Calculated properties

Formula, Space group, System, Method, Remark, Result
monoclinic InB5N6, Cm, -, PBE, doubtful: it includes the strain energy of another functional's geometry, formation energy -0.7 eV per atom
tetragonal TiVO4, I-4m2, -, PBE, -, formation energy -2.7 eV per atom
NbMo2ReS8, -, "two-dimensional (2D) nanosheet, biaxial strain ε∥ = +2%", GFN1-xTB (tight binding), doubtful: the gap is so narrow that the bands may be inverted, hole mass (harmonic mean over directions) 1.596 m_e
Cd2TeSe, P-4m2, -, bond-order (force field), -, lowest optical phonon at the zone centre (negative if imaginary) 80.02 cm⁻¹
MgZnSi2Sb4, I-4, -, MACE-MPA-0 (machine-learned potential), without LO-TO splitting, highest zone-center phonon 304 cm⁻¹
tetragonal Y2O2Te, I4/mmm, -, PBEsol, -, computed smallest direct gap 2.245 eV
AlNbC2, P63mc, -, PBEsol, -, formation energy 0.1 eV per atom
WTeMo2O12, I4mm, +2% biaxial strain in the (001) plane, PBE, doubtful, hole mass (harmonic mean over directions) 1.659 m_e
orthorhombic YbScSi2, Amm2, -0.75% (100) biaxial strain, SCAN, -, density of states within about 0.2 eV of the Fermi level 0.544 states/eV per atom; mean Fermi velocity 3.608 10⁵ m/s
BiF3, Fm-3m, -, PBE, -, energy relative to the Pnma structure 266.4 meV/atom
Mg2ZnO3, P-3m1, "+2.4% biaxial strain in the (0001) plane, other dimensions held", r2SCAN, -, "energy relative to the unstrained cell 14.14 meV/atom; mean in-plane stress, positive in tension 9.466 GPa"
trigonal CdHgSSe, P3m1, -2% (0001) biaxial strain, PBEsol, -, volume 26 Å³ per atom